Simulation summary

MoO3-II (P21/m), Zn substituting for Mo, 12.5% Zn / rVV10 (remark: doubtful: the cell isn't fully relaxed) / net spin moment of the cell: 3.126 μB / largest spin moment on one atom: 1.420 μB
Cd3AsCl2Br (Pm), Te substituting for Cl (2-fold site), 1 in 8 / r2SCAN / net spin moment of the cell: 1 μB / largest spin moment on one atom: 0.567 μB
FePtPd2Ni12 (Pmm2), neutral Ni vacancy (site 5 of 8), 32-atom cell / r²SCAN+rVV10 (remark: doubtful) / net spin moment of the cell: 25.99 μB
rhombohedral YHBr2 (No. 160), neutral H vacancy (VH), 28-atom cell / rVV10 / net spin moment of the cell: 1 μB / largest spin moment on one atom: 0.083 μB
YVO4 (I41/amd), Ge substituting for O, 1 in 24 / EV93 / net spin moment of the cell: 1.999 μB / largest spin moment on one atom: 0.861 μB
rhombohedral ordered Sr2NBr0.5I0.5 (No. 166), C atom occupying a N lattice site (CN), 1 in 8 / r2SCAN / net spin moment of the cell: 1 μB
B20 AlPt, Mo atom occupying an Al lattice site (MoAl), 1 in 16 / HISS (remark: doubtful) / net spin moment of the cell: 2.126 μB
orthorhombic CdLi2SiO4 (No. 31), B atom occupying a Si lattice site (BSi), 1 in 4 / PBEsol+D3(BJ) / net spin moment of the cell: 1 μB / largest spin moment on one atom: 0.264 μB
3R-InAgO2, Ca atom occupying an In lattice site (CaIn), 1 in 7 / LDA (remark: doubtful) / net spin moment of the cell: 0.075 μB / largest spin moment on one atom: 0.006 μB
trigonal ordered InP0.5As0.25Sb0.25 (No. 156), Zn atom occupying an In lattice site (ZnIn) (next to 3 P and 1 Sb), 1 in 16 / r2SCAN (remark: doubtful: the moment doesn't fit the electron count, so bands are partly filled on this k-mesh) / net spin moment of the cell: 0.556 μB / largest spin moment on one atom: 0.079 μB
wurtz-kesterite SnCoLi2S4, neutral Sn vacancy (VSn), 32-atom cell / r2SCAN / net spin moment of the cell: 16 μB / largest spin moment on one atom: 2.582 μB
orthorhombic Al2SrS4 (No. 66), Sn atom occupying an Al lattice site (SnAl), 1 in 12 / AM05 / net spin moment of the cell: 1 μB / largest spin moment on one atom: 0.245 μB
zinc-blende Si0.5Ge0.5, Nb atom occupying a Si lattice site (NbSi), 1 in 27 / PBEsol / net spin moment of the cell: 1 μB / largest spin moment on one atom: 0.600 μB
K2NiF4-type Ca2SiO4, Sb atom occupying a Ca lattice site (SbCa), 1 in 10 / r2SCAN / net spin moment of the cell: 1 μB / largest spin moment on one atom: 0.172 μB
ZrTeS4, Sb substituting for S (next to 2 Te and 1 Zr) in a sheet, 1 in 48 / HSE12s / net spin moment of the cell: 1 μB / largest spin moment on one atom: 0.443 μB
tetragonal Hg2CdS3 (No. 119), neutral Cd vacancy (VCd), 30-atom cell / MS-B86bl (remark: doubtful: the moment doesn't fit the electron count, so bands are partly filled on this k-mesh) / net spin moment of the cell: 0.778 μB / largest spin moment on one atom: 0.045 μB